First-principles data

Crystal, Symmetry, Method, Bulk modulus in the Reuss approximation at 300 K using r²SCAN with van der Waals corrections [GPa]
K2LiGaBi2, Ibam, "r2SCAN+rVV10, Reuss's bound at 300 K", 18.7
KCaBi, P4/nmm, "r2SCAN+rVV10, Reuss's bound at 300 K", 17.6